First-principles data

compound  symmetry  system  functional  remark  result  experimental value
YPd4Ga8  I4/mmm  -  optB88-vdW  -  density of states within about 0.4 eV of the Fermi level 0.333 states/eV per atom  -
BaAg2Sn2  I4/mmm  La substituting for Ba, 1 in 5  HSEsol  -  density of states within about 0.4 eV of the Fermi level 0.312 states/eV per atom  -
Sr3Si2As4  C2/c  (001) surface, t_film = 9.3 Å  HSE  -  calculated band gap 1.64 eV  -
Ca8PN4  F-43m  (001) surface, t_film = 5.2 Å  HSE  -  density of states within about 0.2 eV of the Fermi level 0.194 states/eV per atom  -
La2AgCu4Ge3  P-4m2  neutral La vacancy, 30-atom cell, from the pure elements  PET-OMAD-S (machine-learned potential)  -  defect formation energy 4.08 eV  -
CrOCl  Pmmn  -  r2SCAN+rVV10  -  energy of formation -2.04 eV/atom  formation enthalpy = -566.47 kJ/mol (298 K)
Sb2STe2  -  V_S^{0} (6-fold site) in a sheet, 40 atoms per supercell  HISS+SOC  doubtful: the cells may differ in a second way, such as a distortion that only some of them made, so their differences needn't come from the stated change  calculated widest gap near the Fermi level 1.465 eV; calculated gap between filled and empty levels 1.465 eV  -
ordered Hf0.5Zr0.5MoSi  Pmn2_1  -  HSE  doubtful: it includes the strain energy of another functional's geometry  energy of mixing from HfMoSi and ZrMoSi in the Pnma structure 0.151 meV/atom  -
Y3Rh2NiIn3  P31m  -  r²SCAN  -  lattice constant a 7.499 Å; lattice constant c 3.810 Å  -
Rb2HgC4N4  Fd-3m  P substituting for C, 1 in 16  DD-r2SCANH  -  calculated gap between filled and empty levels 4.769 eV; net spin moment of the cell 1 μB; largest spin moment on one atom 0.406 μB  -
TaWS4  Pmmn  V substituting for Ta, 1 in 4  rVV10  -  density of states within about 0.4 eV of the Fermi level 0.486 states/eV per atom  -
FeSb2F8  C2/m  -  PET-OMat-S (machine-learned potential)  -  volume 15.8 Å³/atom  -
YCu3Ga2  Cmmm  Zn_Cu (8-fold site), 1/18 substitution  HSE  -  substitution energy -0.14 eV  -
In3NP2  Imm2  -  PET-MAD-S 1.6+D3(BJ) (machine-learned potential)  -  volume 21.5 Å³/atom  -
SrPb4Se5  Immm  -  PET-OMAD-S (machine-learned potential)  without LO-TO splitting  top optical phonon 154 cm-1  -
Sc7In  Fm-3m  Lu_Sc (next to 2 In and 10 Sc), 1/28 substitution  GGA-PBEsol  doubtful: the average over energy may be far from the value at the Fermi level itself, and can even change the other way  density of states within about 0.4 eV of the Fermi level 1.548 states/eV per atom  -
Cu2SnS2Se  Cmc21  -  HSE  -  calculated band gap 0.60 eV  -
ordered BiAsSe2Te0.75S0.25  Pm  -  r2SCAN+D3(BJ)  doubtful: it includes the strain energy of another functional's geometry  energy of formation -0.17 eV/atom  -
Bi3Se4  R-3m  Ca_Bi (site 2 of 2), 1/12 substitution  optB88-vdW  -  density of states within about 0.4 eV of the Fermi level 0.318 states/eV per atom  -
Fe4Pd3Ni  C2/m  -  HSE  doubtful: it includes the strain energy of another functional's geometry  energy of formation -0.22 eV/atom  -
Ta4Nb5  I4/mmm  (100) surface, t_film = 19.7 Å  r2SCAN+SOC  doubtful: it includes the strain energy of another functional's geometry  surface energy 2.59 J/m2  -
Hg4Po3Te  Pm-3m  -  SCAN  doubtful: it includes the strain energy of another functional's geometry  energy of formation 0.01 eV/atom  -
Zr6C2NSe3  C2/m  I_Se (site 1 of 2), 1/9 substitution  GGA-PBEsol  -  substitution energy 2.14 eV  -
Ta5Te2  -  Sb_Ta (next to 13 Ta and 1 Te) in a sheet, 1/20 substitution  HSE  -  density of states within about 0.4 eV of the Fermi level 0.444 states/eV per atom  -